HSE06 on r2SCAN geometries run on In₂O₃ (Ia-3) doped on In sites at an atomic ratio Sn/(Sn + In) = 6.25% (1.9×10²¹ cm⁻³), uncharged dopants in a regular array, each next to 6 oxygen atoms, r2SCAN lattice as before doping, point symmetry -3 at the dopant, SOC ignored (remark: this method missed its lab check; another form is close in energy, and other methods may prefer it) finished: calculated band-gap change ΔEg for jellium electron doping of the pure host to the same carrier concentration = -0.203 eV, upward shift of the absorption onset energy (pristine host, same electron density, uniform neutralising background) = 1.597 eV, optical effective mass for the same electron doping modelled by a uniform neutralising background instead of dopants = 0.428 mₑ, bare plasma energy of the jellium-doped host at the same electron density = 2.48 eV
r2SCAN meta-GGA run on Si₃Ge (space group P-4m2) with substitutional P occupying 2.08% of the Ge sublattice (2.5×10²⁰ atoms/cm³), ordered alloy phase, periodic dopants in the neutral charge state, undoped r2SCAN lattice vectors, spin-orbit effects omitted (remark: the same calculation in HSE06 missed its lab check) finished: calculated band-gap change ΔEg for jellium electron doping of the pure host to the same carrier concentration = 0.000 eV
r2SCAN meta-GGA run on InGaZnO4 (R3m) with Nb on 6.25% of the Ga sites (7.7×10²⁰ cm⁻³), crystal with Ga and Zn in separate layers, periodic array of neutral dopants, at the undoped r2SCAN lattice, site symmetry m, no spin-orbit coupling (remark: the same calculation in HSE06 missed its lab check; another form is close in energy, and other methods may prefer it) finished: calculated band-gap change ΔEg for jellium electron doping of the pure host to the same carrier concentration = -0.001 eV, upward shift of the absorption onset energy (pristine host, same electron density, uniform neutralising background) = 1.007 eV, optical effective mass for the same electron doping modelled by a uniform neutralising background instead of dopants = 0.390 mₑ, bare plasma energy of the jellium-doped host at the same electron density = 1.65 eV
TASK on r2SCAN geometries run on GaAs:Zn (F-43m, [Zn] = 1.4×10²¹ cm⁻³, 6.25% of the Ga sublattice), neutral dopants arranged periodically, fixed undoped r2SCAN cell, without spin-orbit interaction (remark: the same calculation in HSE06 missed its lab check) finished: calculated bandgap shift of the undoped host with the same number of holes and a uniform compensating background = 0.013 eV, optical band gap widening (undoped host, same hole concentration, jellium background) = 0.648 eV, optical effective mass m*_opt of the dopant-free host with as many holes and a uniform neutralizing background = 0.429 mₑ, unscreened plasmon energy of the undoped host at matched hole density in a homogeneous neutralizing background = 2.10 eV
LAK on r2SCAN geometries run on 4H-SiC (P63mc) doped with boron to 1.0×10²¹ cm⁻³ (2.08% of the silicon sites), neutral impurity under periodic boundary conditions, hexagonal-layer site surrounded by 4 C, site-symmetry group 3m, cell held at the undoped r2SCAN lattice, without spin-orbit coupling (remark: the same calculation in HSE06 missed its lab check; another form is close in energy, and other methods may prefer it) finished: calculated bandgap shift of the undoped host with the same number of holes and a uniform compensating background = 0.026 eV, optical effective mass m*_opt of the dopant-free host with as many holes and a uniform neutralizing background = 1.07 mₑ, unscreened plasmon energy of the undoped host at matched hole density in a homogeneous neutralizing background = 1.14 eV
LAK on r2SCAN geometries run on InAs (F-43m) at a substitutional Ge doping level of 5.6×10²⁰ cm⁻³ (As-site dopant fraction x = 3.12%), periodic doping, neutral charge state, lattice vectors held at pristine r2SCAN+rVV10 values, SOC off (remark: the same calculation in HSE06 missed its lab check) finished: calculated bandgap shift of the undoped host with the same number of holes and a uniform compensating background = 0.004 eV, optical band gap widening (undoped host, same hole concentration, jellium background) = 0.357 eV, optical effective mass m*_opt of the dopant-free host with as many holes and a uniform neutralizing background = 0.492 mₑ, unscreened plasmon energy of the undoped host at matched hole density in a homogeneous neutralizing background = 1.25 eV
TASK on r2SCAN geometries run on Hf-doped InGaZnO₄ (R3m, 25% of Ga sites substituted, 3.1×10²¹ cm⁻³), host crystal with unmixed Ga and Zn layers at its undoped r2SCAN lattice constants, regularly spaced neutral dopants, without spin-orbit effects (remark: the same calculation in HSE06 missed its lab check) finished: calculated band-gap change ΔEg for jellium electron doping of the pure host to the same carrier concentration = -0.074 eV, upward shift of the absorption onset energy (pristine host, same electron density, uniform neutralising background) = 1.866 eV, optical effective mass for the same electron doping modelled by a uniform neutralising background instead of dopants = 0.649 mₑ, bare plasma energy of the jellium-doped host at the same electron density = 2.55 eV
LAK on r2SCAN geometries run on cubic In₂O₃ (space group Ia-3) in which Ge replaces 3.12% of the In atoms (9.5×10²⁰ cm⁻³), uncharged dopants in a regular array, each next to 6 oxygen atoms, r2SCAN lattice as before doping, point symmetry -3 at the dopant, SOC ignored (remark: the same calculation in HSE06 missed its lab check; another form is close in energy, and other methods may prefer it) finished: calculated band-gap change ΔEg for jellium electron doping of the pure host to the same carrier concentration = -0.006 eV, upward shift of the absorption onset energy (pristine host, same electron density, uniform neutralising background) = 1.180 eV, optical effective mass for the same electron doping modelled by a uniform neutralising background instead of dopants = 0.392 mₑ, bare plasma energy of the jellium-doped host at the same electron density = 1.83 eV
HSE06 on r2SCAN geometries run on β-Ga2O3 (C2/m) with Ta on 4.17% of the Ga sites (1.6×10²¹ cm⁻³), periodic array of neutral dopants, site beside 6 O, at the undoped r2SCAN lattice, no spin-orbit coupling (remark: this method missed its lab check) finished: calculated band-gap change ΔEg for jellium electron doping of the pure host to the same carrier concentration = -0.168 eV, upward shift of the absorption onset energy (pristine host, same electron density, uniform neutralising background) = 1.290 eV, optical effective mass for the same electron doping modelled by a uniform neutralising background instead of dopants = 0.450 mₑ, bare plasma energy of the jellium-doped host at the same electron density = 2.20 eV
r2SCAN meta-GGA run on InGaZnO4 (R3m) with Ti on 4% of the Ga sites (4.9×10²⁰ cm⁻³), crystal with Ga and Zn in separate layers, periodic array of neutral dopants, at the undoped r2SCAN lattice, no spin-orbit coupling (remark: the same calculation in HSE06 missed its lab check) finished: calculated band-gap change ΔEg for jellium electron doping of the pure host to the same carrier concentration = -0.001 eV, upward shift of the absorption onset energy (pristine host, same electron density, uniform neutralising background) = 0.795 eV, optical effective mass for the same electron doping modelled by a uniform neutralising background instead of dopants = 0.354 mₑ, bare plasma energy of the jellium-doped host at the same electron density = 1.38 eV
TASK on r2SCAN geometries run on F-doped InGaZnO₄ (R3m, 1.56% of O sites, 7.7×10²⁰ cm⁻³), crystal with Ga and Zn in separate layers, periodic array of neutral dopants, site beside 1 Ga and 3 Zn, at the undoped r2SCAN lattice, site symmetry 3m, no spin-orbit coupling (remark: the same calculation in HSE06 missed its lab check; another form is close in energy, and other methods may prefer it) finished: calculated band-gap change ΔEg for jellium electron doping of the pure host to the same carrier concentration = -0.023 eV, upward shift of the absorption onset energy (pristine host, same electron density, uniform neutralising background) = 0.906 eV, optical effective mass for the same electron doping modelled by a uniform neutralising background instead of dopants = 0.399 mₑ, bare plasma energy of the jellium-doped host at the same electron density = 1.63 eV
TASK on r2SCAN geometries run on P63mc ZnO containing 1.2×10²¹ cm⁻³ of I_O substitutional defects (2.78% of O sites), neutral dopants arranged periodically, fixed undoped r2SCAN cell, without spin-orbit interaction (remark: the same calculation in HSE06 missed its lab check) finished: calculated band-gap change ΔEg for jellium electron doping of the pure host to the same carrier concentration = -0.068 eV, upward shift of the absorption onset energy (pristine host, same electron density, uniform neutralising background) = 1.225 eV, optical effective mass for the same electron doping modelled by a uniform neutralising background instead of dopants = 0.458 mₑ, bare plasma energy of the jellium-doped host at the same electron density = 1.88 eV
TASK on r2SCAN+rVV10 geometries run on 2H-WS₂ (space group P63/mmc) doped with 2.3×10²¹ cm⁻³ phosphorus occupying 6.25% of the sulfur sites, bulk layered compound, periodic impurities in the neutral charge state, lattice vectors from r2SCAN+rVV10 before doping, SOC off (remark: the same calculation in HSE06 missed its lab check) finished: calculated bandgap shift of the undoped host with the same number of holes and a uniform compensating background = 0.011 eV, optical effective mass m*_opt of the dopant-free host with as many holes and a uniform neutralizing background = 0.839 mₑ, unscreened plasmon energy of the undoped host at matched hole density in a homogeneous neutralizing background = 1.94 eV
LAK on r2SCAN geometries run on 3C-SiC (F-43m) at a substitutional Sb doping level of 4.5×10²⁰/cm³ (0.926% of C sites), neutral dopants arranged periodically, fixed undoped r2SCAN cell, without spin-orbit interaction (remark: the same calculation in HSE06 missed its lab check) finished: calculated band-gap change ΔEg for jellium electron doping of the pure host to the same carrier concentration = -0.015 eV, optical effective mass for the same electron doping modelled by a uniform neutralising background instead of dopants = 0.336 mₑ, bare plasma energy of the jellium-doped host at the same electron density = 1.36 eV
r2SCAN meta-GGA run on SiGe (F-43m) at a substitutional Bi doping level of 7.3×10²⁰ cm⁻³ (Ge-site dopant fraction x = 3.12%), ordered alloy phase, periodic dopants in the neutral charge state, undoped r2SCAN lattice vectors, spin-orbit effects omitted (remark: the same calculation in HSE06 missed its lab check) finished: calculated band-gap change ΔEg for jellium electron doping of the pure host to the same carrier concentration = -0.008 eV, optical effective mass for the same electron doping modelled by a uniform neutralising background instead of dopants = 0.369 mₑ, bare plasma energy of the jellium-doped host at the same electron density = 1.65 eV
TASK on r2SCAN geometries run on GaN (P63mc) with Zn on 2.78% of the Ga sites (1.2×10²¹ cm⁻³), periodic array of neutral dopants, at the undoped r2SCAN lattice, no spin-orbit coupling (remark: the same calculation in HSE06 missed its lab check) finished: calculated bandgap shift of the undoped host with the same number of holes and a uniform compensating background = 0.035 eV, optical band gap widening (undoped host, same hole concentration, jellium background) = 0.312 eV, optical effective mass m*_opt of the dopant-free host with as many holes and a uniform neutralizing background = 1.40 mₑ, unscreened plasmon energy of the undoped host at matched hole density in a homogeneous neutralizing background = 1.10 eV